DFT results

We ran HISS + one-dimensional multiphonon theory with HSE06 coupling on Mg on Si's site next to Si on C's site in 4H-SiC (P63mc) (on the quasi-cubic site of C and the quasi-cubic site of Si, net spin 2 μB at charge +2 and 1 μB at charge +1, in a metastable form at charge +1) (remark: one charge is never the lowest (negative U); it has rearranged away from the named sites; from an extrapolated curve; other routes probably dominate; such values missed their lab check badly, and real capture can be far faster) and found that its direct multiphonon electron capture cross-section at 300 K, charge state +2 is 8.5e-20 cm².
When Sn on Se's site in Zn4SeS3 (P-43m) (an ordered alloy) is calculated with r²SCAN with HSE06 band edges (remark: an unsure finite-size correction; the host's gap may be too narrow), the transition level (4+/1+) above Ev is 0.66 eV and the transition level (4+/1+) below Ec is 2.38 eV.